Computed values

Calculations on one H2 molecule in amorphous MgSiO3 (at one cell's bottleneck, in a ring of 3 Mg, 3 Si and 6 O atoms, centred 1.1 Å from the nearest atom of the undisturbed glass, closest contact H to O 1.69 Å, at the transition state) with r²SCAN+rVV10 (remark: a learned potential made the glass; bonds of the glass change) yield a molecular Bader charge of -0.04 e, a molecular bond length d of 0.774 Å, a largest atomic displacement u_max (glass atoms only) of 0.91 Å and a strain energy stored in the glass of 1.21 eV.
Calculations on a Ga atom (bonded to 4 O; 3.54 Å from the defect) at interstitial H (charge -1; as H on metal; nearest metals Ga at 1.5 Å, Ga at 3.0 Å, In at 3.0 Å, Ga at 3.1 Å and Ga at 3.2 Å) in amorphous In-Ga mixed oxide with a molar In-to-Ga ratio of 3:1 with r2SCAN meta-GGA (remark: such values missed their lab check; a learned potential made the glass; usually not the lowest form at this charge) yield a ⁷¹Ga quadrupole coupling C_Q (eQV_zz/h) of 15.1 MHz and a quadrupole asymmetry parameter η of 0.13.
With DFT (PBEsol), we obtain for C at the Σ5 (210)[001] symmetric tilt grain boundary in bcc Mo (one solute atom per 0.89 nm²) (remark: only its sign in r2SCAN was checked against measurements) a Rice-Wang change in work of separation per solute atom, solute left in its as-cleaved position (negative if embrittling) of 0.19 eV.
Calculations on cleavage of the CH3CHBr–H bond in gas-phase C2H5Br (parent molecule: bromoethane) with CCSD(T)//ωB97X-D3(BJ) (remark: not checked against measurements) yield a bond cleavage energy at 0 K of 4.18 eV.
With HSE06 ΔSCF on r²SCAN+rVV10 geometries, we obtain for a C atom (in C4H10AlO; bonded to 3 H and C; one of 2 alike) of the adsorbed product of the step Si-H* + AlMe2(OiPr) → Si-AlMe(OiPr)* + CH4 on Si(100)-(2×1) with two H atoms per dimer, one at each end (at a coverage of 0.85/nm²) (remark: its lab check passed, but had no case like this; the product may have lower forms) a binding energy E_b of the carbon 1s level with respect to the vacuum level of the surface without adsorbates (calibrated to one measured line) of 289.29 eV.
Calculations on the reaction SiH4(g) + H* → SiH3* + H2(g) (exchange with a surface group; the two bonds swap partners) at a surface Ge atom next to Si on H/Si(001)-(2×1) (2.36 nm² supercell) with HSE06-D3(BJ)//r²SCAN+rVV10 (remark: not checked against measurements) yield an E_ads before reaction (negative = bound) of -0.29 eV, a ΔE_rxn from the separated reactants to the separated products of -0.39 eV, a pre-desorption reaction energy, from separated reactants to adsorbed products of -0.44 eV and an energy needed to release the adsorbed product into the gas phase of 0.05 eV.
Calculations on Al(iPr-amd)Cl2 adsorbed on Al-terminated θ-CuAl2(001) (iPr-amd: N,N'-diisopropylacetamidinate) with rev-vdW-DF2 yield a closest Al(ads)–Cu(surf) contact of 2.55 Å, a shortest adsorbate-surface Al-Al bond length of 2.81 Å, a closest C(ads)–Al(surf) contact of 2.22 Å, a closest N(ads)–Al(surf) contact of 1.94 Å, a closest Cl(ads)–Al(surf) contact of 2.44 Å and an Al–C bond length in the adsorbate of 2.54 Å.
With PBE0-D3(BJ)//ωB97X-D3(BJ), we obtain for the reactant complex of the gas-phase ligand exchange Rh(cod)Cp + AlCl3 → Rh(cod)Cl + AlCpCl2 (singlet; cod: 1,5-cyclooctadiene) (remark: not checked against measurements) a ΔH(298 K) relative to separated reactants of -86.3 kJ mol⁻¹.
Calculations on an In atom (bonded to 5 O; 3.90 Å from the defect) at an O vacancy (charge +2; the missing O was bonded to 2 In and 1 Zn; nearest metals In at 2.5 Å, Zn at 2.6 Å, In at 2.7 Å, Ga at 3.3 Å and Ga at 3.6 Å) in reduced-density amorphous InGaZnO4 (ρ = 4.75 g cm⁻³) with LAK on r²SCAN geometries (remark: such values missed their lab check, which had only other elements; a learned potential made the glass; the structure isn't a minimum in HSE06; includes a lasting rearrangement of the glass; the sign means little, as η is near 1) yield a ¹¹⁵In C_Q of -121 MHz.
Calculations on the reaction Al(HCOO)3* → Al(HCOO)3(g) at the added Al atom (originally bonded to 5 F) on α-AlF3(01-12) decorated with a single added AlF3 unit (1.92 nm² supercell) with HSE06-D3(BJ)//r²SCAN+rVV10 (remark: not checked against measurements; a state may be metastable) yield an energy cost of releasing the etch product from the surface into the gas phase of 3.79 eV.
With rev-vdW-DF2, we obtain for the elementary step N2H4* + Cl* ⟶ NH2NH* + HCl* on Cl-precovered Rh(111) at 4.0 Cl per nm² (supercell area of 1.01 nm²) (remark: not checked against measurements; an adsorbed state may be short-lived) a reaction energy relative to isolated adsorbed species, without coadsorbate interactions of 1.05 eV.
Calculations on the reaction AlH(CH3)2* → AlH(CH3)* + CH3* on Al/Rh-terminated RhAl(110) with harmonic transition-state theory on r²SCAN+rVV10//rev-vdW-DF2 (remark: the same calculation in rev-vdW-DF2 missed its lab check on barriers; a bond is so stretched that an adsorbate may be little more than its pieces; only an estimate, as no saddle converged) yield a log10 k_f(200 °C) in s⁻¹ of 10.4, a log10 k_f(300 °C) in s⁻¹ of 10.7, a log10 k_f(400 °C) in s⁻¹ of 10.9 and a lg(k_rev/s⁻¹) at 300 °C, site-normalised, unit coverages of 8.0.
With ωB97M-V with measured sublimation enthalpies and rev-vdW-DF2's formation energy of the solid, we obtain for the reaction Ti(CH3)2Cp2(g) + 3 Al(C2H5)3(g) → Al3Ti(s) + 12/5 CpH(g) + 9 C2H4(g) + 53/10 H2(g) (remark: this method missed its lab check) a 298 K reaction enthalpy of 8.37 eV.
With r²SCAN+rVV10, we obtain for the reconstructed hydroxylated (0001) surface of hexagonal La2O3 with 10.0 of its OH groups per nm² replaced by bromine (1.20 nm² supercell) (remark: a rebuilt layer, which a real surface needn't reach) a highest occupied state of the slab's upper half relative to the vacuum level of -7.23 eV and a LUMO level of the upper half of the slab relative to vacuum of -3.15 eV.
With rev-vdW-DF2, we obtain for the reaction Ru(tmm)(CO)3(g) + 11 O3(g) → Ru(s) + 7 CO2(g) + 3 H2(g) + 11 O2(g) (tmm: trimethylenemethane) (remark: this method missed its lab check, putting depositions too far uphill) a ZPE-uncorrected reaction energy (electronic energies only) of -37.51 eV, a free energy of reaction, ΔG_r, at 200 °C and a partial pressure of 1 bar for each gas of -43.43 eV, a free energy of reaction, ΔG_r, at 300 °C and a partial pressure of 1 bar for each gas of -44.61 eV and a free energy of reaction, ΔG_r, at 400 °C and a partial pressure of 1 bar for each gas of -45.76 eV.
With ωB97X-D3(BJ), we obtain for gaseous V(O)H2⁺ (triplet, rearranged, cation of: dihydridooxovanadium) a harmonic vibrational wavenumber (mode 1 of 6, in increasing order) of 188 cm-1, a harmonic vibrational wavenumber (mode 2 of 6, in increasing order) of 233 cm-1, a harmonic vibrational wavenumber (mode 3 of 6, in increasing order) of 595 cm-1, a harmonic vibrational wavenumber (mode 4 of 6, in increasing order) of 905 cm-1, a harmonic vibrational wavenumber (mode 5 of 6, in increasing order) of 1192 cm-1 and a harmonic vibrational wavenumber (mode 6 of 6, in increasing order) of 4116 cm-1.
With r²SCAN+rVV10, we obtain for a gain peak (mostly the C-H stretch of CH bonded to two C) in the infrared difference spectrum (after less before, reacting groups only, field normal to the surface, 20 cm-1 line width) of the step O-H* + SiPh(OMe)3 → O-SiPh(OMe)2* + MeOH on SiO2 (amorphous, surface OH: 4.1 nm⁻²) (1.5 nm² surface cell) (remark: not checked against measurements; one small patch, and a learned potential made the glass; the product may have lower forms) an IR intensity gain per cell, expressed as a single line of equal peak height of 1.9 km/mol.
With DD-PBE0 on r²SCAN+rVV10 geometries, we obtain for the perovskite compound BaSnO3 ((001) film at +3% biaxial strain, space group Fmmm) (remark: not checked against measurements; its symmetry isn't settled) a theoretical bandgap energy of 2.21 eV.
Calculations on initially bare bixbyite In2O3(111), after adsorbing 3.4 HCl per nm² (1.78 nm² cell) with r²SCAN+rVV10 (remark: from a provisional projection) yield a mean H-O ICOHP for added hydrogen bonded to 1 O of -9.09 eV and an avg. H-O bond order from ICOBI, added H on 1 O of 0.78.
Calculations on a Ga atom (with a share of the trapped electrons; neighbours O at 1.90, 1.92 and 1.95 Å; nearest metal Ga at 2.51 Å; 1.22 Å from the defect) at an O vacancy (charge 0; the missing O was bonded to 3 Ga; nearest metals Ga at 1.2 Å, Ga at 1.9 Å, Ga at 2.5 Å, Ga at 3.3 Å and Ga at 3.4 Å) in amorphous Ga2O3 with HSE06 ΔSCF on r²SCAN geometries (remark: not checked against measurements; a learned potential made the glass; includes a lasting rearrangement of the glass) yield a Ga 2p chemical shift in binding energy, referenced to the average of all Ga sites in the defect-free film of -0.04 eV.
Calculations on the gas-phase dissociative electron attachment e⁻ + FeCpMe(CO) → FeMe(CO)⁻ + Cp with PBE0-D3(BJ)//ωB97X-D3(BJ) (remark: not checked against measurements) yield a 0 K thermochemical limit for the reaction of 1.99 eV.
Calculations on the reaction SiHN(CH3)2* → N(CH3)2* + SiH* on Si-terminated tetragonal WSi2(112) with optB88-vdW//rev-vdW-DF2 (remark: the same calculation in rev-vdW-DF2 missed its lab check; the surface itself rearranges) yield a forward activation barrier from the adsorbed reactant of 0.06 eV.
Calculations on the reaction PH* → H* + P* on Ni/Si-terminated NiSi(010) (axes b < a < c) with harmonic transition-state theory on optB88-vdW//rev-vdW-DF2 (remark: the same calculation in rev-vdW-DF2 missed its lab check on barriers) yield a log10 k_f(200 °C) in s⁻¹ of 11.9, a log10 k_f(300 °C) in s⁻¹ of 12.1, a log10 k_f(400 °C) in s⁻¹ of 12.3 and a lg(k_rev/s⁻¹) at 300 °C, site-normalised, unit coverages of 7.8.
Calculations on gas-phase abstraction from SiH2(CH3)2 by OH to form SiH(CH3)2 and H2O with ωB97M-V//ωB97X-D3(BJ) yield a molar reaction enthalpy Δ_rH at T = 298 K of -94.1 kJ mol⁻¹, a ΔG_r at 1 bar and 100 °C of -100.0 kJ mol⁻¹, a ΔG_r at 1 bar and 200 °C of -101.4 kJ mol⁻¹, a ΔG_r at 1 bar and 300 °C of -102.8 kJ mol⁻¹ and a ΔG_r at 1 bar and 400 °C of -104.0 kJ mol⁻¹.
Calculations on Mo substitutional at the Te site of freestanding single-layer 2H-MoTe2 with r²SCAN+rVV10 (remark: such values missed their lab check) yield a (2+/+) defect level above the top of the valence band of -0.50 eV, a (2+/+) defect level below the bottom of the conduction band of 1.67 eV, a CTL (+2/+1) w.r.t. vacuum of -5.58 eV, a (+/0) defect level above the top of the valence band of 0.15 eV, a (+/0) defect level below the bottom of the conduction band of 1.03 eV and a CTL (+1/0) w.r.t. vacuum of -4.93 eV.
With r²SCAN+rVV10, we obtain for the band of the antisymmetric C-H stretch of CH3 bonded to C (6 modes per cell) at the reacting site after the step Ge-H* + Hf(NEtMe)4 → Ge-Hf(NEtMe)3* + HNEtMe on H-saturated Ge(100)-2×1 (two H per dimer, one on each Ge) (1.3 nm² surface cell) (remark: the product may have lower forms) a mean internuclear distance r of the bonds taking part in the stretch of 1.093 Å and a Cartesian IFC between the bonded atoms in the bond direction of 29.8 eV/Å².
With RPBE on rescaled rev-vdW-DF2 geometries, we obtain for a single Al-for-Mo substitution 1.7 Å deep in the Si-terminated (10-11) slab of hexagonal MoSi2 (Al does not stay on-site when relaxed) (remark: the same calculation in rev-vdW-DF2 missed its lab check on pure metals) a ΔE_sub (Al from Al(s), Mo to Mo(s)) of 1.72 eV and a ΔE_seg (this site minus the equivalent site at 4.6 Å depth) of -1.15 eV.
Calculations on gaseous Fe(OAc)2 (name: bis(acetato)iron) with ωB97M-V//ωB97X-D3(BJ) yield a Fe 3d AO contribution to the excess-electron MO (rearranged anion) of 51 %, a Fe 4s AO contribution to the excess-electron MO (rearranged anion) of 45 % and a root-mean-square (RMS) radius of the attached electron's orbital in the structurally rearranged anion of 1.5 Å.
With r²SCAN with semicore states, we obtain for a Ga atom (bonded to 4 O at 1.82 to 1.89 Å) in amorphous In-Ga-Zn oxide (In:Ga:Zn = 4:2:3) (defect-free, quenched sample 3) (remark: such values missed their lab check; a learned potential made the glass) a ⁷¹Ga quadrupole coupling C_Q (eQV_zz/h) of 18.5 MHz.
Calculations on the reaction N-H* + Hf(NMe2)4 → N-Hf(NMe2)3* + HNMe2 (Hf(NMe2)4 = tetrakis(dimethylamido)hafnium) on amorphous Si3N4 with 4.3 NH2 and 4.3 NH per nm² (1.16 nm² cell, gas at 10 Pa) with transition-state theory on optB88-vdW//r²SCAN+rVV10 (remark: r2SCAN+rVV10 missed its lab check on sticking probabilities; crowded by its periodic images; includes a surface proton's move; its edge-sharing tetrahedra may be unusually reactive; one patch of a glass that a learned potential made; the slab has a lower form) yield a log k_b (base 10, backward reaction, s⁻¹) at 250 °C of 12.8.
Calculations on gaseous AlCl2(OEt)⁻ (doublet, anion of: dichloro(ethoxo)aluminium) with ωB97X-D3(BJ) yield a zero-point energy of 1.992 eV.
With HSE06 + transition-state theory with a kT/h prefactor, we obtain for regular O site near the interface between amorphous InGaZnO4 and amorphous HfO2 on top of it (1.4 Å into the amorphous InGaZnO4 from interface 1, total charge +1, reaction: O-H → H on another O, sought towards the channel's middle) (remark: one path at one site in one model; not checked against measurements) a lg(k_f/s⁻¹), ZPE-corrected, at 125 °C of 8.3 and a lg(k_f/s⁻¹), ZPE-corrected, at 400 °C of 10.4.